With r2SCAN+rVV10, we obtain for Ru(EtCp)2 adsorbed on amorphous Al2O3 with 7.2 OH per nm² (intact molecule, surface coverage 0.45 nm^-2) (remark: one small patch, and a learned potential made the glass; the surface is metastable, as it has a lower form) a deformation energy of the surface of 0.05 eV, a deformation energy of the adsorbate of 0.06 eV, an interaction energy of the deformed adsorbate and surface of -1.21 eV and a nonlocal dispersion term of the adsorption energy of -0.62 eV. With r2SCAN+rVV10, we obtain for AlHMe2 adsorbed on bare anatase TiO2(101) (intact molecule, surface coverage 0.86 nm^-2) a deformation energy of the surface of 0.51 eV, a deformation energy of the adsorbate of 0.56 eV, an interaction energy of the deformed adsorbate and surface of -3.06 eV and a nonlocal dispersion term of the adsorption energy of -0.27 eV. Calculations on trisilylamine adsorbed on Si(111), with one H on each top Si atom (coverage 0.87 per nm², intact) with r2SCAN+rVV10 yield a deformation energy of the surface of 0.00 eV, a deformation energy of the adsorbate of 0.00 eV, an interaction energy of the deformed adsorbate and surface of -0.32 eV and a nonlocal dispersion term of the adsorption energy of -0.27 eV. Calculations on pyridine adsorbed on hydroxylated monoclinic HfO2(-111), with 2.3 terminal OH, 2.3 bridging OH and 2.3 H2O per nm² (intact molecule, surface coverage 0.76 nm^-2) with r2SCAN+rVV10 yield a deformation energy of the surface of 0.25 eV, a deformation energy of the adsorbate of 0.02 eV, an interaction energy of the deformed adsorbate and surface of -1.52 eV and a nonlocal dispersion term of the adsorption energy of -0.37 eV. With r2SCAN+rVV10, we obtain for B2H6 adsorbed on α-quartz SiO2(0001) with 9.7 geminal silanols per nm² (coverage 0.70 per nm², intact) a deformation energy of the surface of 0.01 eV, a deformation energy of the adsorbate of 0.00 eV, an interaction energy of the deformed adsorbate and surface of -0.25 eV and a nonlocal dispersion term of the adsorption energy of -0.14 eV. Calculations on Mo(C6H6)2 adsorbed on amorphous Si3N4 with 4.3 NH2 and 4.3 NH per nm² (coverage 0.86 per nm², intact) with r2SCAN+rVV10 (remark: one small patch, and a learned potential made the glass; the surface is metastable, as it has a lower form) yield a deformation energy of the surface of 0.00 eV, a deformation energy of the adsorbate of 0.02 eV, an interaction energy of the deformed adsorbate and surface of -0.85 eV and a nonlocal dispersion term of the adsorption energy of -0.51 eV.